Simulation summary

[HSE06@PBE] K2TaNbO6 (space group Pm), -4.5% biaxial strain in the (001) plane, other dimensions held: theoretical minimum direct band gap = 4.497 eV